First-principles data

SG4 gives Co6LiZnGa4 (I4/mmm) a calculated band gap of 0.00 eV.
HSE gives Co3Al3Si (R-3m, no. 166) a calculated band gap of 0.00 eV.
HSE predicts that magnesium indium oxide (Cmce, no. 64) has a calculated band gap of 2.26 eV.
B3LYP+SOC predicts that C4H9NO2Se (P-1, no. 2) (external pressure of 6 GPa) has a calculated band gap of 5.06 eV.
r²SCANh gives Cs2MnF5 (P4/mmm, no. 123) (remark: not the ground state; doubtful) a calculated band gap of 2.25 eV.
LDA gives Ti3NbCN2 (Imm2) a calculated band gap of 0.00 eV.
r²SCAN gives W2Mo2CrN5 (P3m1, no. 156) (+1.5% [0001] uniaxial strain) a calculated band gap of 0.00 eV.
optPBE-vdW predicts that CaCd (Pnma, no. 62) has a calculated band gap of 0.00 eV.